DFT results

We ran DFT (LDA) on L21 VNi₂Al and found that its D(E) averaged from about 0.4 eV below to about 0.4 eV above E_F is 1.079 states/eV per atom. We ran r2SCAN+D3(BJ) on Zr₃TiTe₈ (R3̄m, no. 166) and found that its D(E) averaged from about 0.4 eV below to about 0.4 eV above E_F is 0.292 states/eV per atom. We ran DFT-PBEsol on HfMn₅O₆ (P6̄, no. 174) (remark: not the ground state) and found that its D(E) averaged from about 0.4 eV below to about 0.4 eV above E_F is 0.708 states/eV per atom, its spin polarisation near the Fermi level is 28.73 %, its maximum atom-resolved spin moment is 4.008 μB and its mixing energy relative to HfO and MnO in the P6̄2m structure is -97.39 meV atom⁻¹. When Zr₆SiSb₂ (P31m, no. 157) is calculated with DFT-PBEsol, the D(E) averaged from about 0.4 eV below to about 0.4 eV above E_F is 0.625 states/eV per atom. When substitutional phosphorus on the selenium site (site 2 of 4) in Ta₇Se₁₂ (C2/m, no. 12) (1 of 24 replaced) is calculated with r2SCAN+SOC, the D(E) averaged from about 0.4 eV below to about 0.4 eV above E_F is 0.461 states/eV per atom. We ran DFT (r2SCAN) on substitutional tin on the gallium site in PdNiCuGa (I4̄m2, no. 119) (1 of 8 replaced) and found that its D(E) averaged from about 0.4 eV below to about 0.4 eV above E_F is 0.334 states/eV per atom. We ran hybrid DFT (HSE06) on substitutional iron on the vanadium site (site 2 of 3) in NbV₃O₈ (Cm, no. 8) (16.7% Fe doping) (remark: doubtful: the cell isn't fully relaxed) and found that its D(E) averaged from about 0.4 eV below to about 0.4 eV above E_F is 0.003 states/eV per atom, its net spin magnetisation per cell is 9 μB and its maximum atom-resolved spin moment is 3.456 μB. When a neutral C-on-Al antisite in Zr4AlC3 (P63/mmc) (48-atom cell) is calculated with hybrid DFT (HSE06), the D(E) averaged from about 0.4 eV below to about 0.4 eV above E_F is 0.204 states/eV per atom. We ran DFT (r2SCAN) on Ru₃Co₄Ge₂Si₂ (P3m1, no. 156) and found that its D(E) averaged from about 0.4 eV below to about 0.4 eV above E_F is 0.787 states/eV per atom, its spin polarisation near the Fermi level is -27.49 % and its maximum atom-resolved spin moment is 1.981 μB. We ran mTASK on substitutional antimony on the chromium site in Nb₂CrFe₃ (R3̄m, no. 166) (1 of 4 replaced) (remark: doubtful) and found that its D(E) averaged from about 0.4 eV below to about 0.4 eV above E_F is 0.716 states/eV per atom, its spin polarisation near the Fermi level is -2.52 %, its net spin magnetisation per cell is 26.08 μB and its maximum atom-resolved spin moment is 2.664 μB. When Sn3CdTe4 (Cmmm) is calculated with DFT (r2SCAN), the D(E) averaged from about 0.4 eV below to about 0.4 eV above E_F is 0.164 states/eV per atom, the G_VRH is 22.64 GPa, the Young's modulus (Voigt–Reuss–Hill average) is 58.39 GPa, the Poisson's ratio (Voigt–Reuss–Hill average) is 0.289, the polycrystalline longitudinal sound velocity is 3.425 km/s and the v_t (polycrystal) is 1.865 km/s. We ran HISS on a neutral silver-site vacancy (site 1 of 3) in BaAg₁₂ (C2/m, no. 12) (supercell size: 26 atoms) and found that its D(E) averaged from about 0.4 eV below to about 0.4 eV above E_F is 0.234 states/eV per atom. When RuRhAl₂ (Fm3̄m, no. 225) is calculated with AM05 (remark: doubtful), the D(E) averaged from about 0.4 eV below to about 0.4 eV above E_F is 0.423 states/eV per atom. We ran DFT (r2SCAN) on neutral interstitial boron in Zr₃RhCu₂Al₃ (P31m, no. 157) (supercell size: 27 atoms) and found that its D(E) averaged from about 0.4 eV below to about 0.4 eV above E_F is 0.587 states/eV per atom. When substitutional iron on the nickel site in CoNi₂Ga₆ (P3̄m1, no. 164) (1 of 8 replaced) is calculated with DFT (r2SCAN), the D(E) averaged from about 0.4 eV below to about 0.4 eV above E_F is 0.489 states/eV per atom, the spin polarisation near the Fermi level is 0.71 % and the maximum atom-resolved spin moment is 2.205 μB. When substitutional ruthenium on the iron site in FeCoNi₄ (P3m1, no. 156) (25% Ru doping) is calculated with OFR2, the D(E) averaged from about 0.4 eV below to about 0.4 eV above E_F is 1.275 states/eV per atom, the spin polarisation near the Fermi level is -57.70 %, the net spin magnetisation per cell is 25.1 μB and the maximum atom-resolved spin moment is 2.470 μB. When Np2Pd2In (P4/mbm) is calculated with WC (remark: not the ground state), the D(E) averaged from about 0.4 eV below to about 0.4 eV above E_F is 2.872 states/eV per atom, the spin polarisation near the Fermi level is 77.88 % and the maximum atom-resolved spin moment is 3.407 μB. We ran SG4 on copper(I) telluride (C2/m, no. 12) and found that its D(E) averaged from about 0.4 eV below to about 0.4 eV above E_F is 0.241 states/eV per atom. When Nb₂MoSi₂ (P4/mbm, no. 127) is calculated with DFT (r2SCAN), the D(E) averaged from about 0.4 eV below to about 0.4 eV above E_F is 0.580 states/eV per atom. We ran OFR2 on substitutional silver on the iridium site in Fe₂Ir₄GaAl (P4/mmm, no. 123) (1 of 16 replaced) and found that its D(E) averaged from about 0.4 eV below to about 0.4 eV above E_F is 0.667 states/eV per atom, its spin polarisation near the Fermi level is -60.97 %, its net spin magnetisation per cell is 33.3 μB and its maximum atom-resolved spin moment is 3.174 μB. When substitutional aluminum on the arsenic site in Pd₅CuAs (P4/mmm, no. 123) (1 of 4 replaced) is calculated with DFT-PBEsol, the D(E) averaged from about 0.4 eV below to about 0.4 eV above E_F is 0.682 states/eV per atom. We ran hybrid DFT (HSE06) on substitutional manganese on the rhodium site (site 1 of 2) in La₈Rh₅Co (I4̄, no. 82) (1 of 10 replaced) (remark: doubtful: the cells may be in different spin or electronic states, so their differences needn't come from the stated change) and found that its D(E) averaged from about 0.4 eV below to about 0.4 eV above E_F is 0.585 states/eV per atom. When a neutral native iron interstitial in FeAl₅ (P2₁/m, no. 11) (supercell size: 36 atoms) is calculated with hybrid DFT (HSE06), the D(E) averaged from about 0.4 eV below to about 0.4 eV above E_F is 0.261 states/eV per atom. We ran r2SCAN+SOC on substitutional titanium on the niobium site in NbRh (P4/mmm, no. 123) (1 of 16 replaced) and found that its D(E) averaged from about 0.4 eV below to about 0.4 eV above E_F is 0.843 states/eV per atom.